Simulation summary

VPt3 (space group Pm-3m, no. 221), Y-on-vanadium substitution, substitution level 1/8
functional: hybrid DFT (HSE06)
remark: doubtful
net spin magnetic moment per cell: 7.865 μ_B

TaVGe (space group P-62m, no. 189), Sn-on-vanadium substitution, substitution level 1/9
functional: DFT (PBEsol)
substitutional energy: 2.10 eV

zinc gallate (space group Imma, no. 74), Al-on-Zn substitution, substitution level 1/4
functional: DFT (PBEsol)
substitutional energy: -2.68 eV

tantalum disilicide (space group P3_212, no. 153), Sb-on-Ta substitution, substitution level 1/9
functional: SCAN
mean density of states in a window of roughly ±0.4 eV centred on EF: 0.294 states/eV per atom

La3Pt2NiZnSn2 (space group Amm2, no. 38)
functional: DFT (PBEsol)
remark: doubtful: the average over energy may be far from the value at the Fermi level itself, and can even change the other way
mean density of states in a window of roughly ±0.2 eV centred on EF: 0.587 states/eV per atom

BaCuSn (space group P4/nmm, no. 129), Sr-on-Ba substitution, substitution level 1/8
functional: DFT (r2SCAN)
mean density of states in a window of roughly ±0.4 eV centred on EF: 0.566 states/eV per atom

YPt2Sn (space group P6_3/mmc, no. 194), (10-10) face, 7.8 Å thick
functional: SOGGA
remark: doubtful: it includes the strain energy of another functional's geometry
surface formation energy: 1.88 J/m^2

Hf2TiMoN2 (space group Amm2, no. 38), (0 1 0) face, 7.5 Å thick
functional: HISS
work function φ: 3.72 eV

NiTi2O5 (space group Cmcm, no. 63), (0 0 1) face, 4.9 Å thick
functional: hybrid DFT (HSE06)
electron affinity (EA): 2.29 eV

α-strontium metatantalate, Ag-on-Sr substitution, substitution level 1/4
functional: hybrid DFT (HSE06)
a-axis length: 11.19 angstrom
b: 7.597 angstrom
lattice constant c: 5.567 angstrom
mean dopant–neighbour distance over the 8 closest atoms: 2.677 angstrom
ΔV_atom/V_atom: -0.352 %

HfWO5 (space group Cc), Ta substituting for W, 1 in 4
functional: DFT (r2SCAN)
remark: doubtful
substitutional energy: -0.89 eV

Ti3TaRu4 (space group P4/mmm), (110) surface, 6.5 Å film
functional: DFT (PBEsol)
work function φ: 4.67 eV

triclinic CaGe2O5, W-on-Ca substitution, substitution level 1/4
functional: SCAN+rVV10
remark: doubtful: it includes the strain energy of another functional's geometry
substitutional energy: 9.20 eV

Cs2GeF2Cl4 (space group I4/mmm), (100) surface, 10.5 Å film
functional: hybrid DFT (HSE06)
surface formation energy: 0.10 J/m^2

Nb5S2 (space group I4/mmm), (110) surface, 4.7 Å film
functional: hybrid DFT (HSE06)
mean density of states in a window of roughly ±0.2 eV centred on EF: 0.605 states/eV per atom

SrCa2Al (space group P4/mmm, no. 123)
functional: DFT (PBEsol)
remark: without LO-TO splitting
highest-frequency Γ mode without LO–TO splitting: 208 1/cm

MoWPt2 (space group C2/m)
functional: TPSS
remark: doubtful: it includes the strain energy of another functional's geometry
heat of formation: -0.29 eV atom⁻¹

Pb3SnS4 (space group P2_1/m, no. 11), Sb-on-Pb substitution (site 2 of 3), substitution level 1/12
functional: DFT (PBEsol)
substitutional energy: 1.14 eV

Zr2TiNi (space group P4mm, no. 99), (1 1 0) face, 6.5 Å thick
functional: AM05
surface formation energy: 1.96 J/m^2

Ti4AuAsN2 (space group P-6m2, no. 187), Ge-on-As substitution, substitution level 1/4
functional: r2SCAN+SOC
substitutional energy: 0.73 eV

YTaGe (space group P4/nmm, no. 129), Ga-on-Ge substitution, substitution level 1/8
functional: HISS
mean density of states in a window of roughly ±0.4 eV centred on EF: 0.572 states/eV per atom

hexagonal perovskite Ba5Ta4O15, Sn-on-Ta substitution (3-fold site), substitution level 1/4
functional: DFT (PBEsol)
net spin magnetic moment per cell: 1 μ_B
highest spin moment of any atom: 0.312 μ_B

SrCo2Ga9 (space group P6/mmm), Fe substituting for Co, 1 in 4
functional: WC
mean density of states in a window of roughly ±0.4 eV centred on EF: 0.260 states/eV per atom

Nb4NiInC2 (space group P-6m2, no. 187), (11-20) face, 4.7 Å thick
functional: BLYP
remark: doubtful
mean density of states in a window of roughly ±0.2 eV centred on EF: 0.582 states/eV per atom

Li2CaAg2As2 (space group R-3m, no. 166)
functional: DFT (PBEsol)
mean density of states in a window of roughly ±0.2 eV centred on EF: 0.136 states/eV per atom
arithmetic mean of the Voigt and Reuss shear moduli: 31.21 GPa
isotropic Young's modulus in the Voigt–Reuss–Hill (VRH) scheme: 79.24 GPa
elastic stiffness constant C11: 133.8 GPa
elastic stiffness constant C12: 54.84 GPa
elastic stiffness constant C13: 18.99 GPa

CaAu2GaAl (space group I-4m2, no. 119), (1 0 0) face, 6.2 Å thick
functional: AM05
work function φ: 3.44 eV

YNi4In (space group F-43m, no. 216), neutral Ni monovacancy, relative to the pure elements, supercell of 24 atoms
functional: DFT (r2SCAN)
energy of formation: 1.46 eV

HfZr2Cu (space group P4/mmm, no. 123)
functional: hybrid DFT (HSE06)
mean density of states in a window of roughly ±0.4 eV centred on EF: 0.677 states/eV per atom

Y6AsSb5 (space group C2/m, no. 12)
functional: DFT (r2SCAN)
a-axis length: 7.535 angstrom
b: 13.04 angstrom
lattice constant c: 7.531 angstrom
mass density: 5.796 g cm⁻³
avg. NN distance rNN: 3.021 angstrom
angle between the a and c axes of the conventional cell: 109.5 degrees

TiPd4Al3 (space group R-3m, no. 166)
functional: DFT (PBEsol)
mean density of states in a window of roughly ±0.2 eV centred on EF: 0.542 states/eV per atom
elastic stiffness constant C11: 243.1 GPa
elastic stiffness constant C12: 153.1 GPa
elastic stiffness constant C13: 117.2 GPa
elastic stiffness constant C33: 285.9 GPa
elastic stiffness constant C44: 32.55 GPa

InAl3P4 (space group Pc, no. 7), Pb-on-In substitution, substitution level 1/4
functional: hybrid DFT (HSE06)
computed widest gap in the density of states around EF: 1.039 eV
computed gap between the highest occupied and lowest unoccupied levels: 0.000 eV

PbBrI (space group Pnma, no. 62), (0 1 0) face, 11.2 Å thick
functional: rMS-RPBEl
computed direct band gap: 2.873 eV